Compound & Space group & System & Functional & Remark & Mean biaxial stress (tension positive) [GPa] \\
\hline
SrCaCu2O4 & I4/mmm & +1% biaxial strain in the (001) plane & PBE & doubtful & 3.577 \\
BaZnOSe & Pm & -3% biaxial strain in the (001) plane & PBE & - & -1.992 \\